An O atom (of a hydroxyl; neighbours Zn at 2.02 Å (which has 4 O), In at 2.19 Å (6 O); H at 0.993 Å; 0.99 Å from the defect) at interstitial H (charge -1; as a hydroxyl; nearest metals Zn at 2.5 Å, Zn at 2.5 Å, Zn at 2.6 Å, In at 2.6 Å and In at 2.6 Å) in amorphous indium-zinc oxide (1:1 In:Zn) was studied in r2SCAN meta-GGA (remark: not checked against measurements; a learned potential made the glass; metals trap two of the electrons, and in HSE06 such forms are almost never as stable as charge +1; without the cell's charged background, about 0.2 eV higher per unit of positive charge; with the core hole its sign may differ), where its ΔE_B(O 1s, initial state) with respect to the pristine-film O average equals -0.11 eV and its defect-induced initial-state shift in the O 1s binding energy of the same atom equals -0.21 eV.
gaseous AsMe2(SMe) (name: (methanethiolato)dimethylarsine) was studied in ωB97X-D3(BJ), where its zero-point energy equals 3.108 eV.
An ordered monolayer of the alcohol C4H10O (R-OH → RO* + ½ H2, R = butyl) on (110) face of bare tungsten (4.04 molecules/nm², 2 per cell) was studied in rev-vdW-DF2 (remark: this kind of calculation missed its lab check), where its height of the monolayer's topmost atom above that of the uncoated surface, excluding hydrogen atoms equals 5.6 Å.
an O vacancy near the interface of amorphous HfO2 on monolayer WS2 (6.1 Å into the amorphous HfO2 from interface 1, at a site bonded to 3 Hf) was studied in HISS (remark: one site in one model; one charge is only metastable; includes a wider rearrangement of the stack; not converged with the cell's size; a lower structure may be missing; the same calculation in HSE06 missed its lab check), where its Fermi level at the +2/+1 charge-state crossover, relative to the monolayer WS2 VBM equals 2.95 eV and its Fermi level at the +2/0 charge-state crossover, relative to the monolayer WS2 VBM equals 2.95 eV.
The reaction C2H2(g) → C2H2* (addition to dangling bonds; one C atom bonds to each site) at neighbouring atoms of two dimers in one row (bare Si and bare Si) on 2×1-reconstructed clean Si(001) (2.36 nm² surface cell) was studied in r²SCAN+rVV10 (remark: other bonds change too; the saddle may be that of another motion), where its ZPVE correction to the barrier height, referenced to the path's starting point equals -0.10 eV and its zero-point vibrational energy (ZPVE) correction to the TS energy, relative to the separated reactants equals 0.01 eV.
Within PW6B95-D3(BJ)//ωB97X-D3(BJ), the gas-phase abstraction reaction of WCl6 with SiH3 to give WCl5 and SiH3Cl (remark: the same calculation in ωB97M-V missed its lab check on transition metals' reaction enthalpies; strong spin-orbit coupling is left out) is found to have a reaction enthalpy ΔH_r (298 K) of -233.9 kJ mol⁻¹.
the electron-induced dipolar dissociation of gaseous POF2 into F⁻ and POF⁺ was studied in B2GP-PLYP-D3(BJ)//ωB97X-D3(BJ) (remark: not checked against measurements), where its 0 K thermochemical threshold energy equals 11.79 eV.
Within r²SCAN with HSE06 band edges, interstitial Ti in HfZrO4 (Cmmm) (in the growth that favours it most, with chemical potentials relative to the elements of -0.28 eV for Ti) (remark: a lower state may be missing; the host itself is unstable; the chemical potentials are unsure; an unsure finite-size correction; not checked against measurements) is found to have a formation energy at the VBM for charge state +4 of -12.83 eV and a ΔH_f (E_F = E_VBM + E_g/2) of -2.23 eV.